Computed values

bare monoclinic ZrO2(001), ordered monolayer of the carboxylic acid C7H6O2 (R-COOH → RCOO* + H*, R = phenyl, H* on a surface anion)
functional: rev-vdW-DF2
remark: not checked against measurements; the surface may rebuild to a lower form; a small difference, which magnifies errors; at one density or more, includes a rearrangement of the surface
ΔE per added molecule (2.48 → 3.73 molecules/nm², ΔE < 0 favorable): -2.3 eV

bare CoSi2(111), ending in a Si-Co-Si trilayer, ordered monolayer of the carboxylic acid C13H26O2 (R-COOH → RCOO* + ½ H2, R = dodecyl)
functional: rev-vdW-DF2
remark: not checked against measurements; a small difference, which magnifies errors
ΔE per added molecule (3.28 → 4.10 molecules/nm², ΔE < 0 favorable): -3.4 eV

bare MgO(100), ordered monolayer of the phosphonic acid C8H19O3P (R-PO(OH)2 → RPO3H* + H*, R = octyl, H* on a surface anion)
functional: rev-vdW-DF2
remark: not checked against measurements; a small difference, which magnifies errors; at one density or more, protons moved, so the layer isn't quite the equation's product; at one density or more, the molecules pull a cation off the surface, and may etch it
ΔE per added molecule (3.79 → 4.55 molecules/nm², ΔE < 0 favorable): -5.0 eV

rutile TiO<sub>2</sub>, clean (110) surface, ordered monolayer of the amine C12H27N (R-NH2 → RNH2*, R = dodecyl)
functional: r2SCAN+rVV10 on rev-vdW-DF2 geometries
remark: not checked against measurements; sensitive to the slab's thickness; a small difference, which magnifies errors
ΔE per added molecule (2.61 → 3.49 molecules/nm², ΔE < 0 favorable): -1.8 eV

pristine (111) facet of Ag, ordered monolayer of the carboxylic acid C7H6O2 (R-COOH → RCOO* + ½ H2, R = phenyl)
functional: BEEF-vdW on rev-vdW-DF2 geometries
remark: not checked against measurements; a small difference, which magnifies errors
ΔE per added molecule (3.47 → 3.97 molecules/nm², ΔE < 0 favorable): -0.4 eV
ΔE per added molecule (3.97 → 4.63 molecules/nm², ΔE < 0 favorable): -0.9 eV

pristine (010) surface of β-Ga<sub>2</sub>O<sub>3</sub>, ordered monolayer of the phosphonic acid C4H11O3P (R-PO(OH)2 → RPO3H* + H*, R = butyl, H* on a surface anion)
functional: optB88-vdW on rev-vdW-DF2 geometries
remark: not checked against measurements; the uncoated surface has a lower, rebuilt form; a small difference, which magnifies errors; at one density or more, protons moved, so the layer isn't quite the equation's product; at one density or more, includes a rearrangement of the surface
ΔE per added molecule (1.46 → 2.91 molecules/nm², ΔE < 0 favorable): -3.8 eV
ΔE per added molecule (2.91 → 4.37 molecules/nm², ΔE < 0 favorable): -2.8 eV

bare WC(0001), ending in W, ordered monolayer of the phosphonic acid C12H27O3P (R-PO(OH)2 → RPO3H* + ½ H2, R = dodecyl)
functional: rev-vdW-DF2
remark: not checked against measurements; a small difference, which magnifies errors
ΔE per added molecule (3.42 → 3.90 molecules/nm², ΔE < 0 favorable): -4.5 eV
ΔE per added molecule (3.90 → 4.55 molecules/nm², ΔE < 0 favorable): -5.1 eV

pristine (111) facet of Au, ordered monolayer of the carboxylic acid C7H5F9O2 (R-COOH → RCOO* + ½ H2, R = 1H,1H,2H,2H-perfluorohexyl)
functional: r2SCAN+rVV10 on rev-vdW-DF2 geometries
remark: not checked against measurements; without the herringbone reconstruction; a small difference, which magnifies errors
ΔE per added molecule (2.29 → 2.75 molecules/nm², ΔE < 0 favorable): -0.2 eV
ΔE per added molecule (2.75 → 3.43 molecules/nm², ΔE < 0 favorable): -0.4 eV